Calculated properties

Formula	System	Method	Remark	Baseline mean ICOHP per surviving O–Zr back bond, prior to modification, surface O that goes on to bond 1 added H [eV]	Post-modification mean ICOHP of surviving back bonds to Zr at surface O bonded to 1 added H [eV]
a rearranged form of bare monoclinic ZrO2(001), after adsorbing 2.8 HF per nm²	1.07 nm² cell	r2SCAN+rVV10	a rebuilt layer, which a real surface needn't reach; from a provisional projection	-6.56	-3.82